Computed values

C2H5 on Cu(111) | rev-vdW-DF2 | shortest C–Cu bond length between adsorbate and surface 2.10 angstrom | max. C-H bond length (adsorbate) 1.11 angstrom | internal C-C bond length of the adsorbate 1.53 angstrom